First-principles data

bare (111) face of platinum, reaction [C4H9S]* + Ru(tmm)(CO)3 → [C4H9S]Ru(tmm)(CO)2* + CO (Ru(tmm)(CO)3 = tricarbonyl(trimethylenemethane)ruthenium) at a full inhibitor layer of butanethiol (bound by BuSH → C4H9S* + ½ H2; 5.4 per nm²), less one molecule per cell,, A = 1.67 nm², P = 10 Pa / transition-state theory on optB88-vdW//r²SCAN+rVV10 (remark: not checked against measurements; from a constrained structure, not a true saddle; the true top may be higher; with estimated vibrations) / log10 of the net rate per site in s⁻¹, ignoring competing reactions (150 °C): -21.8 / log10 of the net rate per site in s⁻¹, ignoring competing reactions (250 °C): -18.0 / log10 of the net rate per site in s⁻¹, ignoring competing reactions (350 °C): -15.4
gaseous YCp2⁺, singlet, cation of: bis(cyclopentadienyl)yttrium / ωB97X-D3(BJ) / Hirshfeld charge on the Y atom: 0.88 e / Hirshfeld charge on each cyclopentadienyl ligand: 0.06 e
cubic Y2O3, Ba substituting for Y, 8a site, CN = 6 (O), d_avg = 2.28 Å / r²SCAN with HSE06 band edges + a polaron self-interaction correction (remark: the host's gap may be too narrow; this method missed its lab check) / transition level above valence band (0/-1): 1.14 eV / transition level below conduction band (0/-1): 4.52 eV
Si44N62H26 supercell representing amorphous SiN:H with 20 at% H, reaction Si-N + H2O → Si-OH + H-N of one molecule with one Si-N bond, in the pre-reaction complex at one representative 1.76 Å Si–N bond, attacked Si coordinated by 4 N, leaving N by 3 Si at 120° and 122° to that bond / r²SCAN+rVV10 (remark: the glass is a bond-switching model) / distance from the attacked Si to the leaving N: 1.76 Å / distance from the attacked Si to the molecule's O: 4.00 Å / distance from the molecule's O to the transferred H: 0.99 Å / distance from the leaving N to the transferred H: 3.34 Å
the gas-phase dissociation n-C4H10 → C2H5 + C2H5, parent molecule: butane / ωB97M-V//ωB97X-D3(BJ) (remark: not checked against measurements) / bond dissociation energy at 0 K: 3.69 eV
2×1-reconstructed Si(100) with both atoms of each dimer terminated by one Cl apiece, reaction Cl* + MoO2Cl2 → MoO2Cl3* (bound by one of its O in the place of that Cl), slab cell with a surface area of 1.18 nm² / r²SCAN+rVV10 (remark: not checked against measurements) / reaction energy (from the separated reactants to the adsorbed products): -0.40 eV
wurtzite GaN (space group P63mc), Ge on Ga's site next to a vacancy of Ga, charge -1, spin 1/2, about Cs symmetry, nucleus: Ga with 4 N at 1.92 to 1.98 Å, 1.92 Å from the atom with the most spin, mean of 2 alike / DD-PBE0 on HSE06 geometries / quadrupole coupling eQVzz/h of ⁶⁹Ga: 16.5 MHz / net spin on the atom (in its Voronoi cell): -0.005 electrons
amorphous Si3N4 film surface with NH2 and NH site densities of 4.3 and 4.3 nm⁻², respectively, Mo(CO)6 adsorbed on a full inhibitor layer of acetylacetone (enol) (bound by Hacac + NH2* → C5H7O2* + NH3; 3.4 per nm²), slab cell with a surface area of 1.16 nm² / transition-state theory on ωB97M-V//r²SCAN+rVV10 (remark: not checked against measurements; one patch of a glass that a learned potential made; the slab has a lower form; with estimated vibrations) / Arrhenius activation energy of molecular desorption (250 °C): 0.42 eV / log10 of the rate constant of molecular desorption in s⁻¹ (150 °C): 11.4 / log10 of the rate constant of molecular desorption in s⁻¹ (250 °C): 12.4 / log10 of the rate constant of molecular desorption in s⁻¹ (350 °C): 13.0
third transition state in the aqueous cleavage of the Ge-Ge bond of Ge(GeH3)(SiH3)(OH)-GeH3 (a cluster model of SiGe) by HF2⁻, 3 further explicit waters, etchant at 1 mol/L, direct path with no adduct; at this point: 2 H transfers / B3LYP-D4/C-PCM / Ge-Ge distance (bond to the leaving group): 4.384 Å / magnitude of the imaginary frequency: 244 cm-1
substrate-free Hf0.5Zr0.5O2 film with a thickness of 5 cation layers, cut parallel to the (111) plane of the polar Pca21 crystal, polar axis: c, ordering: alternate Hf/Zr planes, surface substitution: O → NH, count on each face: 2 per 45 Å² cell / r²SCAN+rVV10 (remark: not checked against measurements) / mean cation Bader charge in cation layer 1 (counted from the polarization's positive face): 2.60 e / mean cation Bader charge in cation layer 2 (counted from the polarization's positive face): 2.67 e / mean cation Bader charge in cation layer 3 (counted from the polarization's positive face): 2.67 e / mean cation Bader charge in cation layer 4 (counted from the polarization's positive face): 2.64 e / mean cation Bader charge in cation layer 5 (counted from the polarization's positive face): 2.62 e
shorted BaTiO3 FeCAP (P4mm phase, (001) orientation) with SrO-terminated SrRuO3(001) on both sides, 17 cation planes thick, ending in TiO2, cubic perovskite SrRuO3 strained to fit the film, abrupt single-domain model, with Zr in place of all the outermost cations at its top interface / spin-polarized r²SCAN+rVV10 on geometries relaxed without spin (remark: not checked against measurements) / energy difference between the polarities (polarized up minus down): 0.03 J/m²
fcc Rh(111) surface with one F adatom per surface cell, A = 100 Å² per surface cell / r²SCAN + Boltzmann transport (remark: this method missed its lab check) / diffuseness 1 - p of electron scattering (share of drift momentum lost, 0 if specular): 0.756 / added resistivity times thickness per surface of a thick film: 3.92 μΩ cm nm / diffuse-scattering cross-section per defect: 12.3 Å² / rise in resistivity times thickness over the clean surface's, scaled to one defect per nm²: 0.64 μΩ cm nm
InGaZnO4 in the amorphous phase, O atom (bonded to 1 In, 2 Ga and 1 Zn; to 3 In and 1 Ga without the defect; 1.86 Å from the defect) at an O vacancy holding one H (charge -1; as H on metal; the missing O was bonded to 3 In and 1 Ga; nearest metals Ga at 1.5 Å, Zn at 1.9 Å, Ga at 2.2 Å, Zn at 3.2 Å and Ga at 3.3 Å) / LAK on r²SCAN geometries (remark: such values missed their lab check; a learned potential made the glass; metals trap two of the electrons, and in HSE06 such forms are almost never as stable as charge +1) / quadrupole coupling C_Q of ¹⁷O: 4.02 MHz
4H-SiC (space group P63mc), interstitial C, net spin 2 μB at charge 0 and 1 μB at charge -1, in a metastable form at charge 0 / HISS + one-dimensional multiphonon theory with HSE06 coupling (remark: such values missed their lab check badly, and real capture can be far faster) / direct multiphonon capture cross-section at 300 K (electron capture at charge 0): 1.2e-14 cm²
gas-phase reaction MoCl4 + SiH4 → MoHCl3 + SiH3Cl / transition-state theory on r²SCAN-D4//PBE0-D3(BJ) (remark: not checked against measurements; oxidative addition wasn't searched) / log10 of the rate per molecule in s⁻¹ under 100 Pa of the co-reactant (200 °C): -7.1 / log10 of the rate per molecule in s⁻¹ under 100 Pa of the co-reactant (300 °C): -5.3 / log10 of the rate per molecule in s⁻¹ under 100 Pa of the co-reactant (400 °C): -3.9
dissociative (e,2e) reaction of gas-phase NbCl5(NH3) leading to neutral NbCl4(NH3) and the Cl⁺ ion / r²SCAN-D4//ωB97X-D3(BJ) (remark: not checked against measurements) / thermochemical threshold energy at 0 K: 16.24 eV
gas-phase dissociative electron attachment e⁻ + TaO(OMe) → TaO + OCH3⁻ / CCSD(T)//ωB97X-D3(BJ) (remark: not checked against measurements) / thermochemical threshold energy at 0 K: 3.11 eV
SiBr4 on an initially clean (100) surface of TiN, coverage 0.86 per nm², reacted: split into SiBr3 (on Ti) and Br (on Ti), 1 Br-Si bond opened / r²SCAN+rVV10 (remark: this method missed its lab check; other products may be lower) / reactive adsorption energy from the gas (negative if exothermic): -3.15 eV
interstitial H in amorphous Ga-Zn oxide (Ga:Zn = 1:1), 162-atom sample no. 2, Fermi level at the conduction band minimum, against ½H2 / r²SCAN (remark: a learned potential made the glass; not checked against measurements) / formation energy at the most stable site (charge -1, counting only the hydride at -1): -0.01 eV
gas-phase bond cleavage in AlH(OH)⁻ yielding Al(OH) + H⁻ / ωB97M-V//ωB97X-D3(BJ) (remark: not checked against measurements) / dissociation energy at 0 K: 1.67 eV
(101) face of alpha-cristobalite SiO2 carrying 4.9 hydroxyls per square nanometre as single silanols, C atom (in a molecule with no bond to the surface; bonded to 3 H and C) of intact adsorbed BuSH, surface concentration Γ = 0.61 nm⁻² / r²SCAN ΔSCF on r²SCAN+rVV10 geometries (remark: its lab check passed, but had no case like this) / core-level C 1s binding energy (from the vacuum level of the adsorbate-free surface, calibrated to one measured line): 289.94 eV
a-HfO2 with OH coverage of 6.7 nm⁻², Cl atom (bonded to Ta; accepting an H bond from O; one of 3 alike) of intact adsorbed TaCl5, surface concentration Γ = 0.84 nm⁻² / HSE06 ΔSCF on r²SCAN+rVV10 geometries (remark: not checked against measurements; one small patch, and a learned potential made the glass; a bond of the surface opens) / core-level Cl 2p3/2 binding-energy shift (relative to Cl bonded to Ta in gaseous TaCl5, 2.32 Å from its heavy neighbour): -2.54 eV
SnO2:As (P42/mnm, 6.25% of the Sn sublattice, [As] = 1.7×10²¹ cm⁻³), without spin-orbit coupling, periodic arrangement of neutral dopant atoms, undoped bulk r2SCAN cell dimensions / TASK on r²SCAN geometries (remark: the same calculation in HSE06 missed its lab check) / rise of the absorption edge (undoped host with as many electrons in rigid bands): 1.736 eV / optical effective mass (undoped host with as many electrons in rigid bands): 0.458 m_e / unscreened plasma energy (undoped host with as many electrons in rigid bands): 2.28 eV
cubic Mo (space group No. 229), C interstitial at a ⟨100⟩ edge dislocation, b = ⟨100⟩, line direction ⟨011⟩, slip plane (011), defect spacing of 8.9 Å along the line / PBEsol (remark: the same calculation in r2SCAN missed its lab check in other metals) / binding energy to the dislocation (positive if they attract): 2.57 eV
an O vacancy near the interface of amorphous Al2O3 on amorphous In3GaZn2O8, 2.6 Å into the amorphous In3GaZn2O8 from interface 1, at a site bonded to 3 In + 1 Zn / HISS (remark: one site in one model; shallow levels aren't counted; the defect moves or rebonds away from this site; a lower structure may be missing) / stable charge with the Fermi level at the VBM of amorphous In3GaZn2O8: 2 e / stable charge with the Fermi level at the CBM of amorphous In3GaZn2O8: 0.00 e
gas-phase dissociation Ta(NEt2)2 → Ta(NEt2) + NEt2 / ωB97M-V//ωB97X-D3(BJ) (remark: not checked against measurements) / bond dissociation energy at 0 K: 3.93 eV
Sb–I pair (neutral atoms, isolated), lowest-lying state found, measured from the free-atom dissociation limit / scalar-relativistic MP2 (remark: not checked against measurements) / interaction energy (1.4 Å apart): 63.26 eV / interaction energy (1.5 Å apart): 43.22 eV / interaction energy (1.6 Å apart): 29.21 eV / interaction energy (1.8 Å apart): 12.30 eV / interaction energy (2 Å apart): 3.946 eV / interaction energy (2.2 Å apart): 0.013 eV
amorphous ternary oxide containing gallium and zinc in a mole ratio of 2 to 1, Zn atom (neighbours O at 1.89, 1.95, 1.97 and 2.01 Å; nearest metal Zn at 3.01 Å; 4.72 Å from the defect) at an O vacancy holding one H (charge 0; as H on metal; the missing O was bonded to 3 Ga; nearest metals Ga at 1.7 Å, Ga at 1.9 Å, Ga at 2.2 Å, Zn at 3.1 Å and Ga at 3.1 Å) / LAK on r²SCAN geometries (remark: a learned potential made the glass; this form is never the stable one in HSE06) / net s spin on the atom (in its PAW sphere): 0.003 electrons / net p spin on the atom (in its PAW sphere): 0.003 electrons / net d spin on the atom (in its PAW sphere): 0.003 electrons
gaseous PtF2, name: platinum difluoride / binary-encounter-Bethe (BEB) theory on Hartree-Fock orbitals with an ωB97M-V threshold (remark: not checked against measurements; Hartree-Fock's electronic state may differ from DFT's) / electron-impact ionization rate coefficient (Maxwellian electrons, kT = 2 eV): 3.6e-17 m³/s / electron-impact ionization rate coefficient (Maxwellian electrons, kT = 3 eV): 4.5e-16 m³/s / electron-impact ionization rate coefficient (Maxwellian electrons, kT = 5 eV): 4.3e-15 m³/s / electron-impact ionization rate coefficient (Maxwellian electrons, kT = 10 eV): 3e-14 m³/s
breakdown of CCHC already adsorbed on ruthenium (10-15) into CHC* and adsorbed C / harmonic transition-state theory on rev-vdW-DF2 (remark: this method missed its lab check on barriers) / log10 of the forward rate constant in s⁻¹ (200 °C): 5.6 / log10 of the forward rate constant in s⁻¹ (300 °C): 7.0 / log10 of the forward rate constant in s⁻¹ (400 °C): 7.9 / log10 of the backward rate constant in s⁻¹ (300 °C, per site at unit coverages): -0.6
gas-phase reaction InMe2(OH) → InMe(OH) + Me / a collision-limit estimate on ωB97M-V//PBE0-D3(BJ) (remark: not checked against measurements) / log10 of an upper bound on the high-pressure rate constant in s⁻¹ (200 °C): -10.9 / log10 of an upper bound on the high-pressure rate constant in s⁻¹ (300 °C): -5.9 / log10 of an upper bound on the high-pressure rate constant in s⁻¹ (400 °C): -2.3
zinc-blende GaAs (space group F-43m), Ca on Ga's site / r²SCAN / Bader charge of the Ca atom (defect charge +1): 1.42 e / Bader charge of the Ca atom (defect charge 0): 1.39 e / Bader charge of the Ca atom (defect charge -1): 1.37 e